First-principles data

r²SCAN+rVV10 run on NaSnBr3 (sodium tin tribromide) (P1), Cm site ordering, fraction of unlike pairs = 14% (remark: doubtful: it includes the strain energy of another functional's geometry) finished: energy relative to the Cmc21 ordering = -2.501 meV/atom
HSE06+D3(BJ) run on InSbTe3 (Cmm2) (remark: doubtful: it includes the strain energy of another functional's geometry) finished: energy relative to the Cmc21 ordering = 35.15 meV/atom